## clean TiN(100), surface Ti atom (bonded to H and 5 N; 0.1 Å above the adsorbate-free surface's top heavy atom) beside the adsorbed product of the step SiH4 → SiH3* + H*, adsorbed at an areal density of 0.86/nm²
PBEsol ΔSCF on r2SCAN+rVV10 geometries results
remark: its lab check passed, but had no case like this; the program warned about the relaxation's electronic state; its calibration, in a metal, may not carry over; the product may have lower forms
Ti 2p3/2 BE (vs. EF, one-point calibration to experiment): 454.88 eV

## amorphous HfO2 film on amorphous InGa3Zn2O8, added Ti atom (bonded to 6 O at 1.79 to 2.22 Å; 2.4 Å into the amorphous InGa3Zn2O8 from the interface) at Ti on Ga's site with added H (charge +2; 2.7 Å into the amorphous InGa3Zn2O8 from the interface) in a stack
PBEsol ΔSCF on HSE06 geometries results
remark: atoms' shifts narrowly missed their lab check; one small model of the interface; includes a wider rearrangement of the stack; a final state kept from drawing electrons into an empty level
Ti 2p3/2 core-level binding energy referenced to the a-InGa3Zn2O8 VBM (calibrated against one experimental line): 456.33 eV

## bare TiO2 anatase (101) surface, surface Ti atom (bonded to 5 O, and to C of the adsorbate; 0.8 Å below the adsorbate-free surface's top heavy atom) beside intact adsorbed CO, adsorbed at an areal density of 0.86/nm²
PBEsol ΔSCF on r2SCAN+rVV10 geometries results
remark: its calibration, in a metal, may not carry over; less sure for a transition metal in a compound
binding energy Eb of the titanium 2p3/2 level with respect to the vacuum level of the surface without adsorbates (calibrated to one measured line): 462.97 eV

## amorphous InGaZnO4 with 6.9 OH groups/nm², Ti atom (in C4H13N2OTi; bonded to O and 2 N, and to 2 O of the surface) of the adsorbed product of the step O-Ti(NMe2)3* + H2O → O-Ti(NMe2)2(OH)* + HNMe2 (earlier: Ti(NMe2)4 binds at O-H and loses NMe2 as HNMe2), adsorbed at an areal density of 0.86/nm²
r2SCAN ΔSCF on r2SCAN+rVV10 geometries results
remark: its lab check passed, but had no case like this; one small patch, and a learned potential made the glass; the surface is metastable, as it has a lower form; its calibration, in a metal, may not carry over; the product may have lower forms; less sure for a transition metal in a compound
binding energy Eb of the titanium 2p3/2 level with respect to the vacuum level of the surface without adsorbates (calibrated to one measured line): 461.48 eV

## adsorbate-free Ti (0001) facet, surface Ti atom (bonded to H and 9 Ti; level with the adsorbate-free surface's top heavy atom; one of 2 alike) beside reacted MeOH (split into CH3O (on Ti) and H (on Ti)), adsorbed at an areal density of 0.84/nm²
RPBE ΔSCF on r2SCAN+rVV10 geometries results
remark: its lab check passed, but had no case like this; other products may be lower
Ti 2p3/2 BE (vs. EF, one-point calibration to experiment): 453.69 eV
ΔBE(Ti 2p3/2) vs. the substrate peak: -0.05 eV